First-principles data

- LiCuGa [P6₃/mmc, no. 194]: DFT (r2SCAN) calculated density 5.74 g/cm3, energy relative to the most stable decomposition products 37 meV/atom, E_coh per atom 3.00 eV per atom, N(E_F) 0.26 per eV per atom
- LiGeBr₃ [R3̄, no. 148]: DFT (PBEsol) calculated density 4.10 g/cm3
- CaIn2P2 [R-3m]: DFT (r2SCAN) calculated density 4.44 g/cm3, energy relative to the most stable decomposition products -66 meV/atom
- AlB2-type ScB₂ [P6/mmm, no. 191]: DFT (r2SCAN) calculated density 3.67 g/cm3, energy relative to the most stable decomposition products -465 meV/atom, N(E_F) 0.28 per eV per atom; vs experiment: density 3.67 g/cm³ (hexagonal, theoretical density)
- NaLaHgI₆ [P3, no. 143]: DFT (PBE) calculated density 4.36 g/cm3, energy relative to the most stable decomposition products 55 meV/atom, E_coh per atom 2.51 eV per atom
- Pt2TeCl2 [Ibam]: DFT (PBE) calculated density 6.73 g/cm3, energy relative to the most stable decomposition products -17 meV/atom, E_coh per atom 3.69 eV per atom
- Li2CaMg2Cd5 [P4/mmm]: DFT (r2SCAN) calculated density 5.24 g/cm3, energy relative to the most stable decomposition products 42 meV/atom, E_coh per atom 1.61 eV per atom, N(E_F) 0.31 per eV per atom
- CrB-type SrGe [Cmcm, no. 63]: DFT (r2SCAN) calculated density 4.62 g/cm3, energy relative to the most stable decomposition products -48 meV/atom, E_coh per atom 3.56 eV per atom, N(E_F) 0.26 per eV per atom
- LiP₅ [Cmc2₁, no. 36]: DFT (r2SCAN) calculated density 2.08 g/cm3, E_coh per atom 3.29 eV per atom
- BiBr [Cmcm]: DFT (r2SCAN) calculated density 6.55 g/cm3, energy relative to the most stable decomposition products 87 meV/atom, E_coh per atom 2.28 eV per atom, N(E_F) 0.02 per eV per atom
- Y₂MoO₃(SeO₃)₃ [P1̄, no. 2]: DFT (r2SCAN) calculated density 4.92 g/cm3, energy relative to the most stable decomposition products -20 meV/atom, E_coh per atom 5.15 eV per atom
- Cu2As3P [Pc]: DFT (r2SCAN) calculated density 5.69 g/cm3, energy relative to the most stable decomposition products 33 meV/atom, E_coh per atom 3.33 eV per atom
- Cd₃SnTe [P3m1, no. 156]: r²SCAN+rVV10 calculated density 7.01 g/cm3, energy relative to the most stable decomposition products 139 meV/atom, E_coh per atom 2.06 eV per atom, N(E_F) 0.27 per eV per atom
- La4OsI4 [C2/c]: DFT (r2SCAN) calculated density 5.97 g/cm3, energy relative to the most stable decomposition products 65 meV/atom, E_coh per atom 4.41 eV per atom
- NaBi [Pm-3m], no spin: r²SCAN+rVV10 calculated density 7.05 g/cm3, E_coh per atom 2.14 eV per atom, N(E_F) 0.384 per eV per atom; vs experiment: NaBi (P4/mmm): density 6.65 g/cm³ (X-ray)
- Li₂Th₃As₂O₄ [I4/mmm, no. 139]: DFT (r2SCAN) calculated density 8.29 g/cm3, energy relative to the most stable decomposition products 2 meV/atom, E_coh per atom 6.32 eV per atom